First-principles data

Formula  Space group  Case  Method  Result
(11$\bar{2}$0) rhombohedral BiBr$_6$CsLi$_2$ surface  R$\bar{3}$  10.4 Å thick layer  DFT-HSE06  conduction band minimum below the vacuum level 3.5 eV
monoclinic AlFeI$_2$Y$_2$  Cm  -  rev-vdW-DF2  mass per unit volume 5.140 g/cm³; mean nearest-neighbour distance 2.841 angstrom; mean separation ⟨d⟩ between aluminum and its 3 closest neighbors 2.366 angstrom; mean separation ⟨d⟩ between iron and its 3 closest neighbors 2.366 angstrom